Calculated properties

crystal & space group & case & theory & remark & [E(slab + n H) − E(slab) − (n/2) E(H2)]/n without ZPE [eV] \\
\hline
NiSi (nickel monosilicide) & Pnma, #62 & substrate-free layer, 1.11 nm thick, parallel to the (001) plane, 16 atomic layers, Si termination top and bottom, bulk-truncated d12(Si–Ni) = 0.59 Å, ordered H adatoms (5.9 nm⁻²) on the top face only & PBEsol on rescaled r²SCAN geometries & not checked against measurements & -0.48 \\
PtAl & P213, #198 & substrate-free layer, 0.73 nm thick, parallel to the (100) plane, thickness 6 atomic layers, each face terminated by Al and Pt and cut 0.92 Å above the subsurface Al/Pt layer, ordered H adatoms on the top face only, areal density 4.2 nm⁻² & PBEsol on rescaled r²SCAN geometries & not checked against measurements & -0.41 \\
Ru & P63/mmc & free-standing 2.99 nm thick (0001) film, 14 atomic layers, with 7.9 H atoms/nm² adsorbed in an ordered layer on the top face & r2SCAN & not checked against measurements & -0.65 \\
NbAs (niobium arsenide) & I41md, #109 & substrate-free layer, 0.68 nm thick, parallel to the (112) plane, 6 atomic layers thick, inequivalent surfaces, Nb-terminated top covered by an ordered hydrogen overlayer at 3.2 atoms nm⁻² & r2SCAN & not checked against measurements; magnetic here, unlike the bulk, perhaps spuriously & -0.86 \\